Simulation summary

Calculations on N on Ga's site in wurtzite GaN (P63mc) (net spin 1 μB at charge -1 and 2 μB at charge -2) with DD-r²SCAN (remark: the spin is unsure) yield a transition level above valence band (-1/-2) of 2.77 eV and a transition level below conduction band (-1/-2) of 0.92 eV.
Calculations on Rh(CH2CHCH2)3* on the Si-terminated RhSi(011) surface (MnP structure type, axes b < a < c) with r²SCAN+rVV10//rev-vdW-DF2 (remark: the same calculation in rev-vdW-DF2 missed its lab check) yield an adsorption energy (negative if bound) of -1.51 eV and a formation energy (against Rh(s), CH4(g) and H2(g)) of 9.97 eV.
With r²SCAN, we obtain for Ge on the Al site paired with an O vacancy (Ge(Al)–V(O)) in alpha-aluminium oxide (R-3c) (q = +1) a Bader charge of O (mean over 2 atoms 2.8 Å from the defect's centre) of -1.69 e, a Bader charge of O (one atom 2.9 Å from the defect's centre) of -1.68 e, a Bader charge of O (one atom 3.1 Å from the defect's centre, the lower in value of 2 sorts there) of -1.70 e, a Bader charge of O (one atom 3.1 Å from the defect's centre, the higher in value of 2 sorts there) of -1.63 e, a Bader charge of O (one atom 3.2 Å from the defect's centre) of -1.69 e and a Bader charge of O (one atom 3.4 Å from the defect's centre) of -1.68 e.
Calculations on the model's 16 Si atoms bonded to three Ge and one Si in the Si0.5Ge0.5 in a stack of Si0.5Ge0.5(001) channel strained to Si with HfO2/SiO2 as gate dielectric with PBEsol on HSE06 geometries (remark: atoms' shifts narrowly missed their lab check; one small model of the interface; the alloy is an ordered stand-in; the frozen core made Si's shifts 12% too large in test molecules) yield a mean initial-state Si 2p binding-energy shift (relative to the mean line inside the Si0.5Ge0.5) of 0.01 eV, a lowest initial-state Si 2p binding-energy shift (relative to the mean line inside the Si0.5Ge0.5) of -0.20 eV and a highest initial-state Si 2p binding-energy shift (relative to the mean line inside the Si0.5Ge0.5) of 0.17 eV.
With LAK ΔSCF on r²SCAN geometries, we obtain for a Zn atom (neighbours O at 1.97, 1.97 and 2.03 Å; H at 1.65 Å; nearest metal In at 2.93 Å; 1.65 Å from the defect) at interstitial H (charge -1; as H on metal; nearest metals Zn at 1.6 Å, In at 1.9 Å, In at 2.9 Å, Zn at 3.1 Å and In at 3.5 Å) in indium zinc oxide (amorphous, 5 In per 1 Zn) (remark: not checked against measurements; a learned potential made the glass; usually not the lowest form at this charge; without the cell's charged background, about 0.2 eV higher per unit of positive charge) a core-level Zn 2p binding-energy shift (relative to its element's mean in the defect-free film) of 0.10 eV.
With r²SCAN with semicore states, we obtain for an In atom (bonded to 5 O at 2.07 to 2.21 Å) in amorphous In2O3 (a-In2O3) (melt-quench model no. 1, without defects) (remark: such values missed their lab check, which had only other elements; a learned potential made the glass) a quadrupole coupling C_Q of ¹¹⁵In of 161 MHz.
Calculations on V_O defect in amorphous In-Ga oxide, In/Ga = 1/2 (Δμ = 0 relative to ½O2, EF = CBM, sample 4 with 180 atoms) with DD-PBE0 (remark: a learned potential made the glass; not checked against measurements; corrected for the glass's own relaxation) yield a formation energy at the most stable site (charge +2) of 3.37 eV.
With DD-PBE0 on HSE06 geometries, we obtain for the Pt interstitial (Pt(i)) in β-trisilicon tetranitride (charge -1, spin 1/2, about C3h symmetry, nucleus: Si with 4 N at 1.73 to 1.74 Å, 6.06 Å from the atom with the most spin, mean of 6 alike) (remark: this charge is never the stable one; the isotropic part lacks core polarization) an isotropic ²⁹Si hyperfine coupling a of -1.34 MHz and an axial ²⁹Si hyperfine coupling b (A∥ = a + 2b) of -0.05 MHz.
With PBEsol (partly with r²SCAN force constants) + T-matrix and Boltzmann transport, we obtain for Se on the O site (Se(O)) in periclase (magnesia) (neutral charge state, defect density 1×10²⁰ cm⁻³) (remark: the same calculation in r2SCAN missed its lab check) a mean phonon-defect scattering rate from the mass change alone (2 THz) of 0.81 ns⁻¹, a mean phonon-defect scattering rate from the mass change alone (3 THz) of 6.1 ns⁻¹, a mean phonon-defect scattering rate from the mass change alone (4 THz) of 39 ns⁻¹, a mean phonon-defect scattering rate from the mass change alone (6 THz) of 150 ns⁻¹, a mean phonon-defect scattering rate from the mass change alone (8 THz) of 25 ns⁻¹ and a mean phonon-defect scattering rate from the mass change alone (12 THz) of 20 ns⁻¹.
Calculations on the gas-phase dissociation Co(C2Me2)(CO)(NO)⁻ → Co(CO)(NO)⁻ + MeC≡CMe (C2Me2: 2-butyne) with ωB97M-V//ωB97X-D3(BJ) (remark: not checked against measurements; the double hybrid and the other functionals disagree; spin-contaminated) yield a dissociation energy at 0 K of 0.60 eV.
With PBE0-D3(BJ)//ωB97X-D3(BJ), we obtain for the gas-phase ion-pair formation e⁻ + TaCl(NMe2) → Ta(NMe2)⁺ + Cl⁻ + e⁻ (remark: not checked against measurements; a ground state's spin is unsure) a thermochemical threshold energy at 0 K of 7.89 eV.
Calculations on a neutral Cr atom interacting with a neutral Zn atom in vacuum (pair energy minus the sum of the isolated-atom energies, lowest state found) with scalar-relativistic CCSD(T) (remark: not checked against measurements) yield an interaction energy (0.25 Å apart) of 7780.2 eV, an interaction energy (0.3 Å apart) of 5034.2 eV, an interaction energy (0.35 Å apart) of 3443.0 eV, an interaction energy (0.4 Å apart) of 2443.6 eV, an interaction energy (0.45 Å apart) of 1689.5 eV and an interaction energy (0.5 Å apart) of 1186.4 eV.
Calculations on an O atom (bonded to H and C, and to 2 Mo of the surface) of intact adsorbed hexafluoroacetylacetone (enol) on uncovered (110) face of molybdenum (coverage 0.89 × 10¹⁴ cm⁻²) with r²SCAN on r²SCAN+rVV10 geometries yield a Bader charge of O (ground state) of -1.19 e, a Bader charge of O (with the core hole, counting its charge) of -0.83 e and an adsorbate's gain of Bader electrons with the core hole (which overstates the charge transfer) of 0.64.
Calculations on CH3CH(CH3)CH3* on Al/Ni-terminated NiAl(110) with r²SCAN+rVV10//rev-vdW-DF2 (remark: the same calculation in rev-vdW-DF2 missed its lab check on binding energies) yield a harmonic free energy of adsorption at 10 Pa (200 °C) of 0.70 eV, a harmonic free energy of adsorption at 10 Pa (300 °C) of 0.92 eV and a harmonic free energy of adsorption at 10 Pa (400 °C) of 1.13 eV.
Calculations on the initial uptake of AlCl3 with no inhibitor on clean (110) surface of tungsten in comparison with amorphous SiO2 bearing 4.1 OH per square nanometer (precursor gas at 10 Pa) with transition-state theory on rev-vdW-DF2//r²SCAN+rVV10 (no better than guessing on published processes) (remark: this method missed its lab check on sticking probabilities; first steps on ideal surfaces, not a film's selectivity; one patch of a glass that a learned potential made; the reference surface relaxed to a lower form; the slab has a lower form; this approach missed its lab check on selectivity; uptake on SiO2 may be too high; uptake on W(110) may be too high) yield a log10 of the uptake rate on W(110) over that on SiO2 (150 °C) of 0.0, a log10 of the uptake rate on W(110) over that on SiO2 (250 °C) of 0.0 and a log10 of the uptake rate on W(110) over that on SiO2 (350 °C) of 0.0.
With scalar-relativistic Hartree-Fock, we obtain for an isolated pair of neutral Rb and Ru atoms (lowest electronic state found, relative to the separate atoms) (remark: not checked against measurements) an interaction energy (0.3 Å apart) of 9941.4 eV, an interaction energy (0.35 Å apart) of 6690.1 eV, an interaction energy (0.4 Å apart) of 4749.6 eV, an interaction energy (0.45 Å apart) of 3374.3 eV, an interaction energy (0.5 Å apart) of 2409.4 eV and an interaction energy (0.6 Å apart) of 1333.9 eV.
With scalar-relativistic r²SCAN, we obtain for a neutral O atom interacting with a neutral Os atom in vacuum (lowest-energy state found, separate α and β spatial orbitals) a net number of unpaired spins (0.5 Å apart) of 2, a net number of unpaired spins (0.6 Å apart) of 2, a net number of unpaired spins (0.7 Å apart) of 0.00, a net number of unpaired spins (0.8 Å apart) of 0.00, a net number of unpaired spins (0.9 Å apart) of 0.00 and a net number of unpaired spins (1 Å apart) of 0.00.
With GGA-PBEsol, we obtain for the bcc Mo(001) / Ru-terminated CsCl-type RuAl(001) junction (from bottom to top, strain no more than 2.8%, close-packed rows aligned) (remark: the same calculation in r2SCAN missed its lab check; an idealized interface) a work of adhesion (between the lower Mo and the upper RuAl) of 7.53 J/m².
Calculations on a freestanding anatase (I41/amd) TiO2 (101) slab with 4 cation layers (adsorbate-free) with one-shot HSE06 on r²SCAN+rVV10 orbitals and geometries (remark: not checked against measurements; the k-mesh can miss a band edge) yield an ionisation energy (mean of both faces) of 8.43 eV.
Calculations on the reaction Mg(C5H5)2(g) + NH2* → NH(MgC5H5)* + C5H6(g) (exchange with a surface group; the two bonds swap partners) at a surface Ga atom on In0.25Ga0.75N (10-10) surface, otherwise clean (neighbouring N atom carrying H, lateral cell area 1.39 nm²) with r²SCAN+rVV10 (remark: one random arrangement of the alloy) yield a length of the new Mg-N bond in the product of 2.03 Å.
With PBE0-D3(BJ) on r²SCAN+rVV10 geometries, we obtain for the reaction B-N + HF → B-F + H-N of one molecule with one B-N bond in non-crystalline SiBCN with 8 atom % H (represented by Si28B24N54C8H10) (attack at the B of one BN3 unit, 1.43 Å bond taken as typical, leaving N shared by 3 B at 111° and 123° to this bond) (remark: barely checked against measurements; the glass is a bond-switching model; this glass's gap and easiest reactions may be those of defects; probably about 0.2 eV too low, to judge by coupled cluster on molecules; the attacked bond doesn't fully break) a transition-state energy (relative to the free gas and the empty glass) of 0.76 eV and an activation barrier (from the molecule's lowest state beside the bond) of 1.51 eV.
With transition-state theory on ωB97M(2)//PBE0-D3(BJ), we obtain for the gas-phase reaction InMe3 + NH3 → InMe2(NH2) + CH4 (remark: not checked against measurements; the barrier from the reactants' complex may be much higher) a log10 of the rate per molecule in s⁻¹ under 100 Pa of the co-reactant (200 °C) of -5.6, a log10 of the rate per molecule in s⁻¹ under 100 Pa of the co-reactant (300 °C) of -4.1 and a log10 of the rate per molecule in s⁻¹ under 100 Pa of the co-reactant (400 °C) of -3.1.
With harmonic transition-state theory on RPBE//rev-vdW-DF2, we obtain for the reaction Ta(NH3)Cp(CO)2* → TaCp(CO)2* + NH3* on N-terminated ε-TaN(10-11) (remark: the barrier may be far too high, as the path may not begin at the reactant's lowest pose; only an estimate, as no saddle converged) a log10 of the backward rate constant in s⁻¹ (300 °C, per site at unit coverages) of 2.4.
Calculations on CH3NH2 adsorbed on Si-terminated IrSi(011) (axes b < a < c) with detailed balance with unit sticking on RPBE//rev-vdW-DF2 (remark: the same calculation in rev-vdW-DF2 missed its lab check on binding energies) yield a log10 of the desorption rate constant in s⁻¹ (200 °C) of 7.9, a log10 of the desorption rate constant in s⁻¹ (300 °C) of 9.4 and a log10 of the desorption rate constant in s⁻¹ (400 °C) of 10.4.